## Sn6STe5 [No. 164], under 4 GPa
SG4 results
remark: without LO-TO splitting
highest zone-center phonon frequency: 202 cm-1